{"formula": "tetragonal Al6Ta (001) surface", "sg": "I4/mmm, #139", "case": "14.3-Å-thick slab", "xc": "PBEsol", "surface energy [J/m^2]": 1.24}
{"formula": "tetragonal Cs2Se4TlV (100) surface", "sg": "I-42m, #121", "case": "12.7-Å-thick slab", "xc": "HSE06", "surface energy [J/m^2]": 0.14}
{"formula": "hexagonal CaCu6Y2 (10-10) surface", "sg": "P6/mmm, #191", "case": "12.5-Å-thick slab", "xc": "PBEsol", "surface energy [J/m^2]": 1.46}
{"formula": "tetragonal ordered W0.75Mo0.25 (100) surface", "sg": "P4/nmm, #129", "case": "7.9-Å-thick slab", "xc": "SevenNet-l3i5 (machine-learned potential)", "surface energy [J/m^2]": 4.80}
{"formula": "cubic B12Lu (001) surface", "sg": "Fm-3m, #225", "case": "11.1-Å-thick slab", "xc": "r2SCAN", "surface energy [J/m^2]": 3.95}
{"formula": "tetragonal MnPt2Zr (100) surface", "sg": "I4/mmm, #139", "case": "8.0-Å-thick slab", "xc": "mBEEF", "remark": "doubtful: it includes the strain energy of another functional's geometry", "surface energy [J/m^2]": 1.77}
{"formula": "rhombohedral HgPb2Sr4 (10-11) surface", "sg": "R-3m, #166", "case": "9.6-Å-thick slab", "xc": "r2SCAN", "surface energy [J/m^2]": 0.76}
{"formula": "hexagonal Ca2Cu3Ge (10-10) surface", "sg": "P6_3/mmc, #194", "case": "4.6-Å-thick slab", "xc": "PBEsol", "surface energy [J/m^2]": 0.90}
{"formula": "tetragonal Cr2Rh3Zn (101) surface", "sg": "P4/mmm, #123", "case": "5.7-Å-thick slab", "xc": "r2SCAN", "surface energy [J/m^2]": 2.20}
{"formula": "cubic BAs", "sg": "F-43m", "case": "(110) surface, 22.0 Å film", "xc": "r2SCAN", "surface energy [J/m^2]": 1.61}
{"formula": "hexagonal Li2SiZn (0001) surface", "sg": "P6_3/mmc, #194", "case": "16.3-Å-thick slab", "xc": "rVV10", "surface energy [J/m^2]": 0.52}
{"formula": "monoclinic AgGaTe2 (010) surface", "sg": "P2_1/c, #14", "case": "12.2-Å-thick slab", "xc": "PET-OMat-S+D3(BJ) (machine-learned potential)", "surface energy [J/m^2]": 0.37}
{"formula": "hexagonal AsBa3Na3Sb2 (10-10) surface", "sg": "P-62m, #189", "case": "14.4-Å-thick slab", "xc": "PBEsol", "surface energy [J/m^2]": 0.61}
{"formula": "LiRuO3", "sg": "Pnma", "case": "(001) surface, 10.0 Å film", "xc": "HSEsol", "remark": "doubtful: it includes the strain energy of another functional's geometry", "surface energy [J/m^2]": 0.55}
{"formula": "CaPtP", "sg": "P63/mmc", "case": "(11-20) surface, 4.0 Å film", "xc": "r2SCAN+SOC", "remark": "doubtful: it includes the strain energy of another functional's geometry", "surface energy [J/m^2]": 1.18}
{"formula": "rhombohedral La3P2 (11-20) surface", "sg": "R-3m, #166", "case": "8.3-Å-thick slab", "xc": "r2SCAN", "surface energy [J/m^2]": 0.99}